| crystal | symmetry | functional | D<sub>calc</sub> [g/cc] | formation energy with respect to competing phases [meV/atom] | cohesive energy (E<sub>coh</sub>) [eV atom⁻¹] | N(E<sub>F</sub>) [per eV per atom] |
|---|---|---|---|---|---|---|
| Y<sub>2</sub>PS | R-3m | r²SCAN | 4.53 | -5 | 5.79 | 0.31 |